First-principles data

Task: estimate the rVV10 result for phosphorus replacing selenium (3-fold site) in Sb$_{3}$Se$_{4}$ [#166] (1 in every 16 substituted).
Answer: density of states within about 0.4 eV of the Fermi energy 0.394 states/eV per atom

Task: estimate the r²SCAN result for zinc replacing gold (next to 8 Au and 4 Nb) in NbAu$_{3}$ [#123] (1 in every 24 substituted).
Answer: density of states within about 0.4 eV of the Fermi energy 0.517 states/eV per atom